crystal  system  method  remark  log10 of the rate of passage through the TS in s⁻¹ per free site from the gas-phase reactant at 1 Torr and 25 °C  log10 of the rate of passage through the TS in s⁻¹ per free site from the gas-phase reactant at 1 Torr and 250 °C  log10 of the rate of passage through the TS in s⁻¹ per free site from the gas-phase reactant at 1 Torr and 600 °C  log10 of the elementary-step rate constant in s⁻¹ from the adsorbed state at T = 25 °C  log10 of the elementary-step rate constant in s⁻¹ from the adsorbed state at T = 250 °C  log10 of the elementary-step rate constant in s⁻¹ from the adsorbed state at T = 600 °C
Si(100)(2×1) with two F atoms per dimer (one on each Si)  etch step (*Si)2(*SiF)SiF + HF(g) → (*Si)(*SiF)SiF2 + *SiH (HF breaking the Si-Si back bond; biaxially strained by +2%), periodic slab with a lateral area of 1.23 nm²  transition-state theory on r2SCAN+rVV10  this method missed its lab check on barriers  -14.6  -7.1  -3.0  -11.9  -1.6  3.8
low-cristobalite SiO2(101) carrying 4.9 single silanol (≡Si–OH) sites per nm²  etch step (*CH2)(*O)2SiF + HCl(g) → (*CH2)(*O)SiClF + *OH (HCl breaking the Si-O back bond; CH2 in place of one of the site's O neighbours), periodic slab with a lateral area of 1.63 nm²  transition-state theory on HSE06-D3(BJ)//r2SCAN+rVV10 with a CCSD(T) cluster correction  r2SCAN+rVV10 missed its lab check on barriers  -22.1  -11.6  -6.0  -17.4  -4.7  2.0